With rVV10, we obtain for Ti3Pt (Pm-3n) (at 4.5 GPa) a density of electronic states g(E) within roughly 0.2 eV on either side of the Fermi level of 1.270 states/eV per atom. With BEEF-vdW, we obtain for Hf₂Nb₅ (R3̄m) a density of electronic states g(E) within roughly 0.2 eV on either side of the Fermi level of 1.553 states/eV per atom. With DFT (LDA), we obtain for GaAl₄N₂Sb₃ (I4̄m2) a density of electronic states g(E) within roughly 0.2 eV on either side of the Fermi level of 0.390 states/eV per atom. Calculations on MoRuNi2 (I-4m2) with WC yield a density of electronic states g(E) within roughly 0.2 eV on either side of the Fermi level of 1.010 states/eV per atom and an avg. Fermi velocity vF of 2.655 10⁵ m/s.